Calculated properties

At the r2SCAN+rVV10 level, In2S3 (space group Cmc21) shows a second-order elastic constant C44 of 3.3 GPa, a second-order elastic constant C55 of 25.4 GPa and a second-order elastic constant C66 of 16.4 GPa.